Computed values

1. Mg2La2Sb2O in I4/mmm: TM electronic density of states near the Fermi level (within about 0.4 eV) 0.455 states/eV per atom
2. lithium strontium ruthenium oxide LiSr₂RuO₆ in P2₁/c, monoclinic: r²SCAN+D3(BJ) electronic density of states near the Fermi level (within about 0.4 eV) 0.338 states/eV per atom, degree of spin polarisation around EF 74.29 %, highest spin moment of any atom 0.615 Bohr magnetons